Computed values

Within harmonic transition-state theory on rev-vdW-DF2, the reaction Mo(CH2CHCH2)Cp(CO)* → Mo(CH2CHCH2)(Cp)* + CO* on Mo(111) (remark: this method missed its lab check on barriers) is found to have a log10 of the forward rate constant in s⁻¹ (200 °C) of 12.7, a log10 of the forward rate constant in s⁻¹ (300 °C) of 12.7 and a log10 of the forward rate constant in s⁻¹ (400 °C) of 12.7.
Within harmonic transition-state theory on r2SCAN+rVV10//rev-vdW-DF2, CH2CCHCC* → CHCCHCC* + H* on Al/Ni-terminated NiAl(110) (remark: the same calculation in rev-vdW-DF2 missed its lab check on barriers) is found to have a log10 of the forward rate constant in s⁻¹ (200 °C) of 3.1, a log10 of the forward rate constant in s⁻¹ (300 °C) of 4.9, a log10 of the forward rate constant in s⁻¹ (400 °C) of 6.2 and a log10 of the backward rate constant in s⁻¹ (300 °C, per site at unit coverages) of 8.5.
*CH3C(C)OH → *CH2C(C)OH + *H over Cu(111) was studied in harmonic transition-state theory on RPBE//rev-vdW-DF2, where its log10 of the forward rate constant in s⁻¹ (200 °C) equals -6.6, its log10 of the forward rate constant in s⁻¹ (300 °C) equals -3.3, its log10 of the forward rate constant in s⁻¹ (400 °C) equals -0.9 and its log10 of the backward rate constant in s⁻¹ (300 °C, per site at unit coverages) equals 5.3.
Within harmonic transition-state theory on r2SCAN+rVV10//rev-vdW-DF2, the reaction SiCl2OH* → SiCl2* + OH* on Si-terminated Mo3Si(110) (remark: the same calculation in rev-vdW-DF2 missed its lab check on barriers) is found to have a log10 of the forward rate constant in s⁻¹ (200 °C) of 5.9, a log10 of the forward rate constant in s⁻¹ (300 °C) of 7.0, a log10 of the forward rate constant in s⁻¹ (400 °C) of 7.8 and a log10 of the backward rate constant in s⁻¹ (300 °C, per site at unit coverages) of 9.7.
splitting of chemisorbed CNH into adsorbed CN and a hydrogen adatom on Al-terminated Al3Ta(110) was studied in harmonic transition-state theory on rev-vdW-DF2 (remark: this method missed its lab check on barriers), where its log10 of the forward rate constant in s⁻¹ (200 °C) equals 3.6, its log10 of the forward rate constant in s⁻¹ (300 °C) equals 5.3, its log10 of the forward rate constant in s⁻¹ (400 °C) equals 6.5 and its log10 of the backward rate constant in s⁻¹ (300 °C, per site at unit coverages) equals 4.7.
the reaction BOC(CF3)(CHC(CF3)(O))* → hfac* + B* on Ir(111) (hfac: hexafluoroacetylacetonate) was studied in harmonic transition-state theory on optB88-vdW//rev-vdW-DF2 (remark: the same calculation in rev-vdW-DF2 missed its lab check on barriers; the barrier may be too low, as DFT didn't follow the whole path; a much lower path may exist), where its log10 of the forward rate constant in s⁻¹ (200 °C) equals -3.7, its log10 of the forward rate constant in s⁻¹ (300 °C) equals -0.7, its log10 of the forward rate constant in s⁻¹ (400 °C) equals 1.5 and its log10 of the backward rate constant in s⁻¹ (300 °C, per site at unit coverages) equals 7.6.
Within harmonic transition-state theory on r2SCAN+rVV10//rev-vdW-DF2, the formation of 2 O* from surface-bound O2 on the (111) facet of Rh with CH2CHCH2 already adsorbed at an areal density of 2.0 nm⁻² (slab cell with a surface area of 1.01 nm²) (remark: the same calculation in rev-vdW-DF2 missed its lab check on clean surfaces' barriers; the slab's lower magnetic state isn't used) is found to have a log10 of the forward rate constant in s⁻¹ (200 °C) of 11.8, a log10 of the forward rate constant in s⁻¹ (300 °C) of 12.0, a log10 of the forward rate constant in s⁻¹ (400 °C) of 12.2 and a log10 of the backward rate constant in s⁻¹ (300 °C, per site at unit coverages) of -12.8.
the decomposition of adsorbed HF to F and H adatoms over nickel-terminated delta-Ni2Si(100) (lattice constants ordered b < a < c) was studied in harmonic transition-state theory on optB88-vdW//rev-vdW-DF2 (remark: the same calculation in rev-vdW-DF2 missed its lab check on barriers), where its log10 of the forward rate constant in s⁻¹ (200 °C) equals 7.8, its log10 of the forward rate constant in s⁻¹ (300 °C) equals 8.5, its log10 of the forward rate constant in s⁻¹ (400 °C) equals 9.0, its log10 of the backward rate constant in s⁻¹ (300 °C, per site at unit coverages) equals 1.4 and its log10 of the reaction probability per collision from the gas (300 °C) equals -3.3.
Within harmonic transition-state theory on rev-vdW-DF2, *CH3NC(CH3)NCH2 → *CH3NC(CH3)NCH + *H over Ru(10-11) (remark: this method missed its lab check on barriers) is found to have a log10 of the forward rate constant in s⁻¹ (200 °C) of 11.1, a log10 of the forward rate constant in s⁻¹ (300 °C) of 11.4, a log10 of the forward rate constant in s⁻¹ (400 °C) of 11.7, a log10 of the backward rate constant in s⁻¹ (300 °C, per site at unit coverages) of 6.1 and a log10 of the reaction probability per collision from the gas (300 °C) of 0.0.
SiHCl2* → SiCl2* + H* on Si-terminated TiSi(210) (b < c < a) was studied in harmonic transition-state theory on RPBE//rev-vdW-DF2, where its log10 of the forward rate constant in s⁻¹ (200 °C) equals 10.0, its log10 of the forward rate constant in s⁻¹ (300 °C) equals 10.6, its log10 of the forward rate constant in s⁻¹ (400 °C) equals 11.0 and its log10 of the backward rate constant in s⁻¹ (300 °C, per site at unit coverages) equals 12.3.
Within harmonic transition-state theory on r2SCAN+rVV10//rev-vdW-DF2, the reaction Ru(acac)2* + H* → Ru(acac)* + Hacac* on Ru/Si-terminated CsCl-type RuSi(110) (Hacac: acetylacetone (enol), acac: acetylacetonate) (remark: the same calculation in rev-vdW-DF2 missed its lab check on barriers; the surface itself rearranges; the barrier may be too low, as DFT didn't follow the whole path; DFT didn't follow the whole path) is found to have a log10 of the forward rate constant in s⁻¹ (200 °C, per site at unit coverages) of -1.1, a log10 of the forward rate constant in s⁻¹ (300 °C, per site at unit coverages) of 1.5, a log10 of the forward rate constant in s⁻¹ (400 °C, per site at unit coverages) of 3.3 and a log10 of the backward rate constant in s⁻¹ (300 °C, per site at unit coverages) of 9.0.
ScBr3* + AlCl2* -> AlBrCl2* + ScBr2* on Al/Sc-terminated Al3Sc (111) was studied in harmonic transition-state theory on RPBE//rev-vdW-DF2 (remark: the barrier may be too low, as DFT didn't follow the whole path), where its log10 of the forward rate constant in s⁻¹ (200 °C, per site at unit coverages) equals 3.9, its log10 of the forward rate constant in s⁻¹ (300 °C, per site at unit coverages) equals 5.4, its log10 of the forward rate constant in s⁻¹ (400 °C, per site at unit coverages) equals 6.4 and its log10 of the backward rate constant in s⁻¹ (300 °C, per site at unit coverages) equals 13.0.
SiN(C(CH3)(NCH3))(CH3)* + I* formation from SiIN(C(CH3)(NCH3))(CH3)* on (100)-oriented, Co/Si-terminated CoSi was studied in harmonic transition-state theory on optB88-vdW//rev-vdW-DF2 (remark: the same calculation in rev-vdW-DF2 missed its lab check on barriers; an adsorbate has partly split; close to its periodic image, so may depend on the cell's size), where its log10 of the forward rate constant in s⁻¹ (200 °C) equals 10.9, its log10 of the forward rate constant in s⁻¹ (300 °C) equals 11.2 and its log10 of the forward rate constant in s⁻¹ (400 °C) equals 11.5.
Within harmonic transition-state theory on optB88-vdW//rev-vdW-DF2, the surface reaction cyclo[CCH2CH2CHCHCH2CH2CH](ads) → cyclo[CCH2CHCHCHCH2CH2CH](ads) + H(ads) on IrSi(011) (Si termination, b < a < c setting) (remark: the same calculation in rev-vdW-DF2 missed its lab check on barriers) is found to have a log10 of the forward rate constant in s⁻¹ (200 °C) of 13.0, a log10 of the forward rate constant in s⁻¹ (300 °C) of 13.1, a log10 of the forward rate constant in s⁻¹ (400 °C) of 13.1 and a log10 of the backward rate constant in s⁻¹ (300 °C, per site at unit coverages) of 10.6.
Within harmonic transition-state theory on optB88-vdW//rev-vdW-DF2, the conversion of cyclo[CH(SiI2)CHCHCHCH]* to cyclo[CH(SiI)CHCHCHCH]* + I* over Si-terminated t-MoSi2(112) (t = tetragonal) (remark: the same calculation in rev-vdW-DF2 missed its lab check on barriers; the surface itself rearranges) is found to have a log10 of the forward rate constant in s⁻¹ (200 °C) of 7.7, a log10 of the forward rate constant in s⁻¹ (300 °C) of 8.5, a log10 of the forward rate constant in s⁻¹ (400 °C) of 9.1 and a log10 of the backward rate constant in s⁻¹ (300 °C, per site at unit coverages) of 6.1.
Within harmonic transition-state theory on r2SCAN+rVV10//rev-vdW-DF2, the reaction NH* + O* → OH* + N* on N/Ti-terminated TiN(100) (remark: the same calculation in rev-vdW-DF2 missed its lab check on barriers) is found to have a log10 of the forward rate constant in s⁻¹ (200 °C, per site at unit coverages) of -1.8, a log10 of the forward rate constant in s⁻¹ (300 °C, per site at unit coverages) of 0.6, a log10 of the forward rate constant in s⁻¹ (400 °C, per site at unit coverages) of 2.2 and a log10 of the backward rate constant in s⁻¹ (300 °C, per site at unit coverages) of 10.4.